a-InGaZnO4 (cooling rate 3 K/ps), Zn atom (neighbours O at 1.92, 1.93 and 2.12 Å; H at 1.63 Å; nearest metal Ga at 3.03 Å; 1.63 Å from the defect) at interstitial H (charge -1; as H on metal; nearest metals Zn at 1.6 Å, In at 1.8 Å, In at 3.4 Å, In at 3.4 Å and Zn at 3.4 Å) by r²SCAN ΔSCF (remark: not checked against measurements; a learned potential made the glass; usually not the lowest form at this charge; includes a lasting rearrangement of the glass; without the cell's charged background, about 0.2 eV higher per unit of positive charge) => Zn 2p BE shift vs. mean Zn BE of the defect-free film -0.18 eV
amorphous indium gallium zinc oxide with an atomic ratio of In:Ga:Zn = 3:1:2, metal atom (of those within 4 Å) whose 1s level changes most at an O vacancy (charge +2) by LAK ΔSCF on r²SCAN geometries (remark: not checked against measurements; a learned potential made the glass; without the cell's charged background, about 0.2 eV higher per unit of positive charge; some sites include a lasting rearrangement of the glass) => lowest Zn 2p binding energy shift among 9 Zn sites with respect to the Zn average in the defect-free film 0.45 eV, XPS binding-energy shift of Zn 2p from the zinc average in the defect-free film (highest value among 9 sites where the probed atom is Zn) 0.97 eV, mean Zn 2p core-level binding-energy shift over the 5 sites bonded to 3 O (relative to the Zn mean in the defect-free film) 0.71 eV, mean Zn 2p core-level binding-energy shift over the 4 sites bonded to 4 O (relative to the Zn mean in the defect-free film) 0.50 eV